Computed values

hybrid DFT (HSE06) run on rhombohedral moly disulfide, I substituting for S (I_S), on the 3a site with 3 Mo neighbours at a mean 2.40 Å finished: r_min(I–Mo), charge state q = 0 = 2.72 angstrom, distance of the I atom from the lattice site, charge 0 = 0.47 angstrom, r_min(I–Mo), charge state q = -1 = 2.82 angstrom, distance of the I atom from the lattice site, charge -1 = 0.51 angstrom